| Crystal | Symmetry | Case | Functional | Remark | Overall reaction energy per atom removed [eV] |
|---|---|---|---|---|---|
| surface-fluorinated wurtzite ZnO(10-10), θ(F) = 11.9 nm⁻² | - | reaction Zn* + 2 F* + 2 Si(CH3)3(OCH3)(g) → Zn vacancy + Zn(OCH3)2(g) + 2 SiF(CH3)3(g) at a top Zn atom (originally bonded to 4 F and 1 O), surface unit cell of 1.34 nm² | ωB97M-V//r2SCAN+rVV10 | r2SCAN+rVV10 missed its lab check on which materials etch; the surface is metastable, as it has a lower form | 2.47 |
| (11-20)-oriented α-AlF<sub>3</sub> | - | reaction Al* + 3 F* + 2 SiCl4(g) → Al vacancy + AlFCl2(g) + 2 SiFCl3(g) at a top Al atom (originally bonded to 5 F), surface unit cell of 1.39 nm² | HSE06-D3(BJ)//r2SCAN+rVV10 | r2SCAN+rVV10 missed its lab check on which materials etch | 3.35 |
| HfF<sub>4</sub> in amorphous form | - | reaction Hf* + 4 F* + SiBr4(g) → Hf vacancy + HfF3Br(g) + SiFBr3(g) at a top Hf atom (originally bonded to 6 F), surface unit cell of 1.39 nm² | r2SCAN+rVV10 | this method missed its lab check on which materials etch; one site of one small amorphous model | 2.62 |
| β-ZrF<sub>4</sub>(100) surface | - | reaction Zr* + 4 F* + 3 Si(CH3)3(OCH3)(g) → Zr vacancy + ZrF(OCH3)3(g) + 3 SiF(CH3)3(g) at a top Zr atom (originally bonded to 6 F), surface unit cell of 1.54 nm² | rev-vdW-DF2//r2SCAN+rVV10 | r2SCAN+rVV10 missed its lab check on which materials etch | 2.32 |
| AlOF in amorphous form | - | reaction Al* + 3 F* + NH3(g) → Al vacancy + AlF3(NH3)(g) at a top Al atom (originally bonded to 4 F and 2 O), rebuilt surface structure, A<sub>cell</sub> = 1.39 nm² | r2SCAN+rVV10 | not checked against measurements; one site of one small amorphous model | 3.71 |
| NiCl2(10-14) | - | reaction Ni* + 2 Cl* + CH3SH(g) → Ni vacancy + NiCl(SCH3)(g) + HCl(g) at a top Ni atom (originally bonded to 5 Cl), 1.44 nm² cell | RPBE//r2SCAN+rVV10 | r2SCAN+rVV10 missed its lab check on which materials etch | 1.62 |
| pristine (101) facet of anatase TiO<sub>2</sub> | - | reaction Ti* + 4 Hhfac(g) → Ti vacancy holding 4 H + Ti(hfac)4(g) at a top Ti atom (originally bonded to 5 O), surface unit cell of 1.55 nm² | r2SCAN+rVV10 | this method missed its lab check on which materials etch | -1.60 |
| bulk crystalline PbF<sub>2</sub> | Fm-3m | etch reaction PbF2(s) + 2 Hhfac(g) → Pb(hfac)2(g) + 2 HF(g) | HSE06-D3(BJ)//r2SCAN+rVV10 | only r2SCAN+rVV10 has a lab check's verdict | 1.71 |
| fluorinated β-Ga2O3(010), with 11.6 F per nm² | - | reaction Ga* + 3 F* + 2 Hhfac(g) → Ga vacancy + GaF(hfac)2(g) + 2 HF(g) at a top Ga atom (originally bonded to 3 F and 2 O), 1.37 nm² cell | RPBE//r2SCAN+rVV10 | r2SCAN+rVV10 missed its lab check on which materials etch; the surface is metastable, as it has a lower form | 1.83 |
| solid copper | Fm-3m | etch reaction Cu(s) + 2 H(Me2amd)(g) → Cu(Me2amd)2(g) + H2(g) (Me2amd = N,N'-dimethylacetamidinate) | r2SCAN+rVV10 | - | 2.10 |
| a-Al<sub>2</sub>O<sub>3</sub> with an areal fluorine density of 7.2×10¹⁴ cm⁻² | - | reaction Al* + 3 F* + 3 HBr(g) → Al vacancy + AlBr3(g) + 3 HF(g) at a top Al atom (originally bonded to 2 O and 2 F), surface unit cell of 1.11 nm² | rev-vdW-DF2//r2SCAN+rVV10 | r2SCAN+rVV10 missed its lab check on which materials etch; one patch of a glass that a learned potential made; the surface is metastable, as it has a lower form | 3.49 |
| a-HfO<sub>2</sub> with an areal fluorine density of 6.7×10¹⁴ cm⁻² | - | reaction Hf* + 4 F* + 3 SiBr4(g) → Hf vacancy + HfFBr3(g) + 3 SiFBr3(g) at a top Hf atom (originally bonded to 5 F and 1 O), surface unit cell of 1.19 nm² | RPBE//r2SCAN+rVV10 | r2SCAN+rVV10 missed its lab check on which materials etch; one patch of a glass that a learned potential made; the surface is metastable, as it has a lower form | 0.83 |
| (10-14) surface of CoCl<sub>2</sub> with one extra CoCl<sub>2</sub> unit | - | reaction Co* + 2 Cl* + CH4(g) → CoCl(CH3)(g) + HCl(g) at the added Co atom (originally bonded to 4 Cl), surface unit cell of 1.49 nm² | r2SCAN+rVV10 | this method missed its lab check on which materials etch | 3.37 |
| (001) facet of SnF<sub>4</sub> | - | reaction Sn* + 4 F* + Ga(NMe2)3(g) → Sn vacancy + SnF3(NMe2)(g) + GaF(NMe2)2(g) at a top Sn atom (originally bonded to 6 F), surface unit cell of 1.65 nm² | HSE06-D3(BJ)//r2SCAN+rVV10 | r2SCAN+rVV10 missed its lab check on which materials etch | 3.61 |
| bulk crystalline In<sub>2</sub>O<sub>3</sub> | Ia-3 | etch reaction 1/2 In2O3(s) + 3 H(Me2amd)(g) → In(Me2amd)3(g) + 1.5 H2O(g) (Me2amd = N,N'-dimethylacetamidinate) | HSE06-D3(BJ)//r2SCAN+rVV10 | only r2SCAN+rVV10 has a lab check's verdict | 1.09 |
| Ru(0001) surface with an adatom | - | reaction Ru* + 3 CO(g) → Ru(CO)3(g) at the added Ru atom (originally bonded to 3 Ru), surface unit cell of 1.57 nm² | rev-vdW-DF2//r2SCAN+rVV10 | not checked against measurements; its electronic state is in doubt | -1.75 |